{"compound": "Ag3SeF2 (010) surface", "space_group": "Immm, no. 71", "system": "7.7 Å film", "method": "HSE06", "electronic DOS in a window of about ±0.2 eV centered on the Fermi energy [states/eV per atom]": 0.181}